We ran HSE06 on BiSbO4 [I41/a] (remark: doubtful: the cell is unstable against strain in DFT) and found that its elastic modulus C11 is 208.2 GPa, its elastic modulus C12 is 143.2 GPa, its elastic modulus C13 is 79.85 GPa, its elastic modulus C33 is 171.5 GPa and its elastic modulus C44 is 31.01 GPa.